Simulation summary

| Crystal | Symmetry | Theory | G_VRH [GPa] | E_VRH [GPa] | Elastic tensor component C11 [GPa] | Elastic tensor component C12 [GPa] | Elastic tensor component C13 [GPa] | Elastic tensor component C33 [GPa] |
|---|---|---|---|---|---|---|---|---|
| ordered Mg₀.₈Zn₀.₂Se | I4̄m2 | PET-OMat-S (machine-learned potential) | 17.05 | 45.54 | 74.35 | 24.29 | 39.04 | 61.71 |
| AlSc₂Si₂ | P4/mbm | SevenNet-l3i5 (machine-learned potential) | 45.70 | 118.0 | 135.6 | 79.06 | 63.14 | 167.5 |